First-principles data

formula; system; theory; remark; C_Q(¹⁷O) [MHz]
amorphous InGaZnO4 of low density (5.53 g/cm³); O atom (bonded to 4 In at 2.05 to 2.25 Å), defect-free, quenched sample 5; HSE06 on r2SCAN geometries; "such values missed their lab check; a learned potential made the glass"; -1.68